Calculated properties

* O vacancy holding one H in amorphous In-Ga oxide (In:Ga = 2:1), Fermi level at the conduction band minimum (CBM), statistics over 18 possible electron trap sites: DD-PBE0 (remark: a learned potential made the glass; not checked against measurements) percentage of sites favoring the +1 charge state energetically 100 %
* an O vacancy holding one H in amorphous In-W oxide (In:W = 14:1), 10 sampled sites that can trap electrons, Fermi level at the conduction band minimum: DD-PBE0 (remark: a learned potential made the glass; not checked against measurements; single trapped electrons weren't searched, and may be lower in hybrids) percentage of sites favoring the +1 charge state energetically 100 %
* an O vacancy holding one H in amorphous In-Hf-Zn oxide (In:Hf:Zn = 3:1:2), 12 sampled sites that can trap electrons, Fermi level at the conduction band minimum: r²SCAN (remark: a learned potential made the glass; not checked against measurements) percentage of sites favoring the +1 charge state energetically 100 %